Computed values

We ran r²SCAN on Al3ZnMg2 in Cm and found that its CIE L* is 90, its a* coordinate in CIELAB color space is -2, its CIE 1976 b* coordinate is -3 and its CIELAB chroma C* is 3.
We ran r2SCAN+rVV10 on CaBi2Sb in P4/mmm and found that its CIE L* is 90, its a* coordinate in CIELAB color space is 1, its CIE 1976 b* coordinate is 3 and its CIELAB chroma C* is 3.
We ran r²SCAN on SnGa6In8 in R-3 and found that its CIE L* is 94, its a* coordinate in CIELAB color space is 0.00, its CIE 1976 b* coordinate is 0.00 and its CIELAB chroma C* is 0.00.
We ran r²SCAN on PtIrFe6 in P4/mmm and found that its CIE L* is 79, its a* coordinate in CIELAB color space is 2, its CIE 1976 b* coordinate is 2 and its CIELAB chroma C* is 3.